DFT results

Task: estimate the PBEsol ΔSCF on r2SCAN+rVV10 geometries result for a C atom (in CHO2; bonded to H and 2 O) of reacted HCOOH (split into CHO2 (on Mg) and H (on O)) on clean MgO(100) (adsorption density 0.71 nm⁻²) (remark: not checked against measurements; other products may be lower; less sure, as electrons probably drifted into a level that the hole pulls down).
Answer: C 1s core-level shift relative to C bonded to H and 2 O in gas-phase HCOOH -2.89 eV